{"compound": "adsorbed AlH3I on Al-terminated θ-CuAl2(001)", "method": "optB88-vdW//rev-vdW-DF2", "remark": "the same calculation in rev-vdW-DF2 missed its lab check", "formation energy w.r.t. Al(s) + HI(g) + H2(g) [eV]": -2.56}
{"compound": "prereaction complex for SiCl3(CH2CH2CH3)(g) + HOSiH2OSiH2OH(g) → SiCl2(CH2CH2CH3)(OSiH2OSiH2OH)(g) + HCl(g)", "system": "singlet; path: proton relay through the neighboring OH; second reactant: a molecular model of a pair of neighbouring silanols; surface modeled: silica", "method": "ωB97X-D3(BJ)", "Si–Cl separation for the bond that undergoes scission in the reaction [Å]": 2.05, "Mayer bond order (MBO) of the Si–Cl bond cleaved during the reaction": 1.15, "H-O distance (shorter bond that the reaction breaks) [Å]": 0.96, "H-O Mayer bond order (shorter bond that the reaction breaks)": 0.91, "H-O distance (longer bond that the reaction breaks) [Å]": 0.97, "H-O Mayer bond order (longer bond that the reaction breaks)": 0.92}
{"compound": "low-density amorphous structure of InGaZnO4 at 4.75 grams per cubic centimetre", "system": "O atom (bonded to 2 Ga and 1 Zn at 1.91 to 2.04 Å), no defects, quench #5", "method": "LAK on r2SCAN geometries", "remark": "such values missed their lab check; a learned potential made the glass", "C_Q(¹⁷O) [MHz]": 3.70}
{"compound": "e + SiHF3 → H + SiF3+ + 2e (dissociative ionization, gas phase)", "method": "B2GP-PLYP-D3(BJ)//ωB97X-D3(BJ)", "remark": "not checked against measurements", "0 K thermochemical threshold energy [eV]": 13.28}
{"compound": "atomic N on CH3C-precovered Rh(111) (5.0 CH3C/nm²)", "system": "supercell area of 1.01 nm²", "method": "rev-vdW-DF2", "adsorbate net charge from Bader charge analysis [e]": -0.70, "work-function difference between the surface with and without the adsorbate [eV]": 0.04, "top harmonic vibrational frequency of the adsorbed species [cm^-1]": 532}
{"compound": "Zr4Al3", "space_group": "P6/mmm", "system": "(10-11) top surface, current in that plane and perpendicular to [-12-10], single crystal with fully diffuse surfaces", "method": "r2SCAN + a Boltzmann size-effect model", "remark": "not checked against measurements; its bulk resistivity comes from a calculation that missed its lab check", "295 K resistivity of a 5 nm-thick film [micro-ohm cm]": 48.9, "295 K resistivity of a 10 nm-thick film [micro-ohm cm]": 34.8, "295 K resistivity of a 20 nm-thick film [micro-ohm cm]": 27.6}
{"compound": "reaction H2O + GeF(OH)3 → HF + Ge(OH)4 in aqueous solution", "system": "pure water as a continuum only, non-dissociated solutes at 1 mol/L", "method": "ωB97M-V/C-PCM//B3LYP-D4", "remark": "checked against only a few measurements", "Gibbs free energy change for the reaction at 25 °C [kJ mol⁻¹]": 19.1}
{"compound": "Ni(C2H5)Cl* → NiCl* + C2H5* on Ni(111)", "method": "harmonic transition-state theory on RPBE//rev-vdW-DF2", "log10(k1/s⁻¹), forward step, T = 200 °C": 6.7, "log10(k1/s⁻¹), forward step, T = 300 °C": 7.8, "log10(k1/s⁻¹), forward step, T = 400 °C": 8.5, "log10 of the reverse rate constant in s⁻¹ at 300 °C, per site at unit coverages": 11.5}